{"compound": "V₅Ga", "space_group": "Cmmm, orthorhombic", "method": "r2SCAN", "E_f [eV per atom]": -0.17}
{"compound": "C₁₄H₂₀Co₃N₂₂O₁₀", "space_group": "P1̄, triclinic", "method": "r2SCAN+rVV10", "E_f [eV per atom]": -0.22}
{"compound": "K₃ZnB₅O₁₀", "space_group": "P2₁/c, monoclinic", "method": "r2SCAN", "E_f [eV per atom]": -2.45}
{"compound": "TiTa₃(PO₄)₆", "space_group": "P1, triclinic", "method": "r2SCAN+U", "E_f [eV per atom]": -2.83}
{"compound": "Pb₂IrBr₈", "space_group": "P1̄, triclinic", "method": "r2SCAN+rVV10", "E_f [eV per atom]": -0.66}
{"compound": "La₇Ni₁₆", "space_group": "I4̄2m, tetragonal", "method": "r2SCAN", "E_f [eV per atom]": -0.28}
{"compound": "ScZrAuIn", "space_group": "P4mm, tetragonal", "method": "r2SCAN", "E_f [eV per atom]": -0.58}
{"compound": "Ti₄Rh₃", "space_group": "R3̄, rhombohedral", "method": "r2SCAN", "E_f [eV per atom]": -0.71}
{"compound": "Ti2NiRh5", "space_group": "Pbam", "method": "r2SCAN", "E_f [eV per atom]": -0.64}
{"compound": "C₁₂H₁₀CuN₄O₁₁", "space_group": "P1̄, triclinic", "method": "r2SCAN+rVV10", "E_f [eV per atom]": -0.41}
{"compound": "Sr3Ga4Ge4", "space_group": "C2/m", "method": "r2SCAN", "E_f [eV per atom]": -0.49}
{"compound": "Fe₈Al₂Si", "space_group": "C2/m, monoclinic", "method": "r2SCAN", "E_f [eV per atom]": -0.17}
{"compound": "Y2Ir4Ga3Ge", "space_group": "P-4m2", "method": "r2SCAN", "E_f [eV per atom]": -0.80}
{"compound": "LaPt₂", "space_group": "P6/mmm, hexagonal", "method": "r2SCAN", "E_f [eV per atom]": -1.09}
{"compound": "Mg6GaSi", "space_group": "Amm2", "method": "r2SCAN", "E_f [eV per atom]": -0.04}
{"compound": "Pt₉CuIn₂", "space_group": "P4/mmm, tetragonal", "method": "r2SCAN", "E_f [eV per atom]": -0.31}